DFT results

Within HSE06, NbWCN (space group #38) is found to have an electronic density of states near the Fermi level (within about 0.2 eV) of 0.073 states/eV per atom.

Within r2SCAN, MgSc3Ru2 (space group #123) is found to have an electronic density of states near the Fermi level (within about 0.2 eV) of 0.576 states/eV per atom, a direction-averaged Drude plasma frequency of 4.726 eV, an in-plane Drude plasma frequency of 4.589 eV, an intraband plasma energy for polarisation parallel to the c axis of 4.990 eV, a directionally averaged resistivity–mean free path product of 12.43 10⁻¹⁶ Ω m² and an in-plane ρλ product of 12.83 10⁻¹⁶ Ω m².